We ran r²SCAN+rVV10 shifted to the HSE06 gap on C<sub>35</sub>H<sub>38</sub>O<sub>5</sub> in P1, #1 and found that its refractive index at 589 nm (at 42° from c) is 1.70, its refractive index at 589 nm (along a) is 1.75 and its refractive index at 589 nm (at 46° from b) is 1.85. We ran r²SCAN+U shifted to the HSE06 gap on MoW<sub>3</sub>Tl<sub>2</sub>O<sub>12</sub> in C2/m, #12 and found that its refractive index at 589 nm (at 58° from c) is 2.47, its refractive index at 589 nm (along b) is 2.55 and its refractive index at 589 nm (at 22° from a) is 2.92.